Task: estimate the DFT-PBEsol result for BiOBr (space group No. 62).
Answer: electron effective mass m* 0.58 m₀

Q: What does r2SCAN+rVV10 give for Pb4Sb2S5Te2 (space group No. 166) (-0.8% [1-100] uniaxial strain)?
A: The electron effective mass m* is 0.13 m₀.

Q: What does DFT-PBE give for CaKBr2I (space group No. 51)?
A: The electron effective mass m* is 0.38 m₀.

Task: estimate the DFT-PBEsol result for Al2MgS2Se2 (space group No. 5).
Answer: electron effective mass m* 0.50 m₀

Q: What does DFT-PBEsol give for SnCs2GeCl6 (space group No. 83)?
A: The electron effective mass m* is 0.14 m₀.

Q: What does DFT-PBEsol give for Al5Ga3As8 (space group No. 156)?
A: The electron effective mass m* is 0.11 m₀.

Q: What does DFT-PBEsol give for MoZrO5 (space group No. 6) (+1% equibiaxial strain in (010)) (remark: doubtful)?
A: The electron effective mass m* is 0.80 m₀.

Q: What does DFT-PBEsol give for Zn3SSe2 (space group No. 156) (+1% [1-100] uniaxial strain)?
A: The electron effective mass m* is 0.12 m₀.

Task: estimate the mBJ result for Mg2ZnO3 (space group P-6m2) (-1% biaxial strain in the (0001) plane).
Answer: electron effective mass m* 0.44 m₀

Q: What does DFT (LDA) give for Al3B5N8 (space group No. 25) (at p = 2 GPa)?
A: The electron effective mass m* is 0.71 m₀.

Task: estimate the LAK result for KLaZr2O6 (space group I-42m) (-3.6% biaxial strain in the (001) plane).
Answer: electron effective mass m* 1.06 m₀

Task: estimate the DFT (r2SCAN) result for Ti4Pt3NiGe4 (space group R3m) (-1.5% biaxial strain in the (0001) plane) (remark: doubtful).
Answer: electron effective mass m* 2.19 m₀